Computed values

cubic perovskite caesium lead bromide, uniaxial strain ∥ [110]: -3% / PBE / calculated minimum direct band gap: 1.426 eV
hafnium trisulphide, two-dimensional (2D) nanosheet / PBE / calculated minimum direct band gap: 1.230 eV